Simulation summary

[rev-vdW-DF2] α-cristobalite SiO2(101) with 4.9 single silanols per nm², band of the bend of OH bonded to Si (mixed with the motion of the slab's own bonds; Si-O stretch of OH bonded to Si; 4 modes per cell) at the reacting site before the step O-H* + HfCp(NMe2)3 → O-Hf(C5H5)(NMe2)2* + HNMe2, 1.6 nm² cell (remark: not checked against measurements): IR band intensity per simulation cell (electric field along the surface normal) = 30 km/mol
[r²SCAN+rVV10] silicon (001) (clean, 2x1 reconstruction), band of the symmetric B-H stretch of BH2 bonded to Ge (one mode per cell) at the reacting site after the step BH3(g) → BH2* + H* (at neighbouring atoms of two dimers in one row (bare Si and bare Ge)), cell covering 2.4 square nanometres (remark: not checked against measurements; this method's intensities are noisy on Si and Ge, and weak ones by twofold or more; the product may have lower forms): IR band intensity per simulation cell (electric field along the surface normal) = 20 km/mol